* rhombohedral AlGa3N4 in R-3m, +0.75% equibiaxial strain in (0001): PBE+D4 (remark: doubtful) directional harmonic mean hole mass ⟨1/mh*⟩⁻¹ 0.709 mₑ
* orthorhombic O6PbSrTi2 in Pmm2, applied [001]–[100] shear of +3%: r2SCAN meta-GGA (remark: doubtful: two programs disagree under PBEsol) directional harmonic mean hole mass ⟨1/mh*⟩⁻¹ 1.050 mₑ
* monoclinic HfO8Sn2Zr in P2: TPSS (remark: doubtful) directional harmonic mean hole mass ⟨1/mh*⟩⁻¹ 2.381 mₑ
* GaAl3Sb4 in P-4m2, at 8 GPa: DFT-LDA directional harmonic mean hole mass ⟨1/mh*⟩⁻¹ 0.182 mₑ
* matlockite (ClFPb) in P4/nmm, +1.5% equibiaxial strain in (001): GLLB-SC (remark: doubtful) directional harmonic mean hole mass ⟨1/mh*⟩⁻¹ 1.884 mₑ
* Ag3VO4 in C2/c, +3% biaxial strain in the (001) plane, other dimensions held: DFT (PBE) directional harmonic mean hole mass ⟨1/mh*⟩⁻¹ 1.328 mₑ, E(ε) − E(0) 9.559 meV per atom, mean in-plane normal stress in the tension-positive convention 2.934 GPa
* monoclinic AlInS3 in C2/m: DFT (PBE) directional harmonic mean hole mass ⟨1/mh*⟩⁻¹ 0.357 mₑ
* monoclinic S6Se4W5 in Cm: DFT-LDA directional harmonic mean hole mass ⟨1/mh*⟩⁻¹ 0.741 mₑ
* WMoS2Se2 in Pm: PBE+D3(BJ) directional harmonic mean hole mass ⟨1/mh*⟩⁻¹ 0.826 mₑ
* YNbO4 in P-4m2: DFT (PBEsol) (remark: doubtful) directional harmonic mean hole mass ⟨1/mh*⟩⁻¹ 1.516 mₑ
* monoclinic LaO4Ta in P2/c, uniaxial strain ∥ [001]: +1%, transverse dimensions constant: r2SCAN meta-GGA directional harmonic mean hole mass ⟨1/mh*⟩⁻¹ 1.910 mₑ, E(ε) − E(0) 1.130 meV per atom, uniaxial stress (+ tensile, − compressive) 2.612 GPa
* tetragonal O2Ti in P42/nmc, P = 4 GPa: DFT (PBEsol) (remark: doubtful) directional harmonic mean hole mass ⟨1/mh*⟩⁻¹ 1.086 mₑ; vs expt.: O2Ti (anatase, I41/amd) at ambient pressure: hole mass 0.8 m_e
* NaP2BiSe6 in P21, +1% biaxial strain in the (001) plane, other dimensions held: DFT (PBE) directional harmonic mean hole mass ⟨1/mh*⟩⁻¹ 1.287 mₑ, E(ε) − E(0) 0.595 meV per atom, mean in-plane normal stress in the tension-positive convention 0.413 GPa
* Pt2S2Se4Ti, sheet, -1% uniaxial strain along the shortest lattice vector: DFT (PBEsol) directional harmonic mean hole mass ⟨1/mh*⟩⁻¹ 0.302 mₑ, E(ε) − E(0) 0.862 meV per atom, σ2D (uniaxial, tensile positive) -0.716 N/m
* Cs2PbSnI6 in P4/m, -3.6% biaxial strain in the (001) plane, other dimensions held: DFT (PBE) directional harmonic mean hole mass ⟨1/mh*⟩⁻¹ 0.091 mₑ
* GeHf5N8 in Pm: SCAN (remark: doubtful) directional harmonic mean hole mass ⟨1/mh*⟩⁻¹ 2.011 mₑ